Calculated properties

r²SCAN run on Zr8C3N4 (C2/m), neutral V_Zr (next to 3 C and 3 N), 30-atom cell, μi = μi(pure element) finished: formation energy E_f = 6.39 eV
HSE06 run on GaAlAsSb (Pmm2), (100) surface, 10.5 Å thick film finished: calculated electronic band gap = 0.96 eV
r²SCAN run on Ga7AlP4As4 (P3m1) finished: unit-cell edge length a = 3.919 Å, lattice constant c = 25.86 Å
GGA-PBEsol run on HgMg2CdTe4 (Cm) finished: unit-cell edge length a = 7.939 Å, b-axis length = 4.593 Å, lattice constant c = 15.11 Å, density = 5.341 g cm⁻³, average nearest-neighbour interatomic distance = 2.796 Å, mean separation ⟨d⟩ between cadmium and its 4 closest neighbors = 2.815 Å
GGA-PBEsol run on Y7In2Se3 (C2/m) finished: enthalpy of formation = -1.01 eV atom⁻¹
MACE-MPA-0 (machine-learned potential) run on YInSe2 (R3m) finished: cell volume per atom = 29.8 Å³ per atom
r2SCAN+rVV10 run on Mg3Y3PtCuAl (P3), neutral Pt_Mg, 27-atom simulation cell finished: density of states N(E) averaged over approximately EF ± 0.4 eV = 0.654 states/eV per atom
HSE06 run on Pd2B (Pnnm) (remark: doubtful: it includes the strain energy of another functional's geometry) finished: enthalpy of formation = -0.40 eV atom⁻¹
LDA run on YScIn4N6 (C2/m) finished: CBM effective mass = 0.12 m0
r²SCAN run on LaRhGa6 (P4/mmm), neutral V_Ga (5-fold site), 32-atom simulation cell finished: density of states N(E) averaged over approximately EF ± 0.4 eV = 0.354 states/eV per atom
HSE06+D3 run on VOF2 (Imm2), nanosheet, 1 monolayer finished: electron affinity (EA) = 5.32 eV
v2-sregTM run on YScInAl (F-43m), (110) surface, 12.5 Å thick film finished: density of states N(E) averaged over approximately EF ± 0.2 eV = 0.668 states/eV per atom
HSE06 run on PtAg8 (I4/mmm) finished: cell volume per atom = 17.3 Å³ per atom
MACE-MPA-0 (machine-learned potential) run on WNi14Ga (P4/mmm), neutral V_Ni (site 2 of 5), 32-atom cell, μi = μi(pure element) finished: formation energy E_f = 1.21 eV
rVV10 run on ZrTaSe2Te2 (P-3m1) finished: enthalpy of formation = -0.78 eV atom⁻¹
r²SCAN run on Tl4ZrTe4 (C2/m), Sb_Te (next to 4 Tl and 2 Zr), 1 in every 12 substituted finished: unit-cell edge length a = 15.30 Å, b-axis length = 4.357 Å, lattice constant c = 10.73 Å, mean distance between the dopant and its 6 nearest neighbours = 3.147 Å, lattice volume change on a per-atom basis = -1.305 %